Computed values

Task: estimate the PBEsol result for Gd2GeSi (Amm2, orthorhombic) ((001)-plane biaxial strain: +1.6%).
Answer: longest Si–X distance (X = first-shell neighbor) 2.584 angstrom and out-of-plane strain normal to (001) -0.634 %

Q: What does PBEsol give for FeB-type HfSi (Pnma, orthorhombic) ((001)-plane biaxial strain: +1.5%)?
A: The longest Si–X distance (X = first-shell neighbor) is 2.887 angstrom and the out-of-plane strain normal to (001) is -0.783 %.

Task: estimate the PBE result for Si8Ti5Zr3 (Pmm2, orthorhombic) (at 6 GPa).
Answer: longest Si–X distance (X = first-shell neighbor) 3.154 angstrom and ΔV/V_0 -4.741 %

Q: What does r2SCAN give for MoPt2Si3 (Pmc21, orthorhombic) (+3% [100] uniaxial strain)?
A: The longest Si–X distance (X = first-shell neighbor) is 2.754 angstrom and the mean transverse normal strain is -0.886 %.